DFT results

Crystal, Symmetry, System, Functional, Remark, Specific surface energy [J/m^2]
Hf₂TaPt₆(101) slab, P4/mmm, -, r2SCAN, -, 2.39
ScSbTe₃(010) slab, Fddd, -, r2SCAN, -, 0.24
Zr2CuGa3, Cm, (31-1) surface, r2SCAN, -, 1.79
Ru3OsSi4, R3, (0001) surface, r2SCAN, may be polar, 2.56
KZnInAs₂(010) slab, Pnma, -, r2SCAN+rVV10, -, 0.59
Na₄(CN)₂(CN₂), I-42d, (112) surface, r2SCAN, perhaps lowered by a distortion, 0.24
TiTa₅W₅B₂(111) slab, Amm2, -, r2SCAN, -, 3.11
Zn₂SnP₂Te(001) slab, I-4m2, -, r2SCAN, -, 0.62